Computed values

| formula | symmetry | method | remark | total energy with respect to the P6/mmm configuration with 20% unlike-atom pairs [meV/atom] |
|---|---|---|---|---|
| NpAlGa | P6_3/mmc, #194 | HISS | doubtful: it includes the strain energy of another functional's geometry | 7.511 |